clean (110) surface of tungsten, surface W atom (bonded to 10 W, and to N of the adsorbate; level with the adsorbate-free surface's top heavy atom; one of 2 alike) beside reacted NH2 (split into NH (on W) and H (on W)), 0.88 nm⁻² coverage | r2SCAN+rVV10 (remark: other products may be lower) | d_min(W–W) 2.68 Å | longest W–W bond 3.18 Å | W–N bond length to the adsorbate 2.07 Å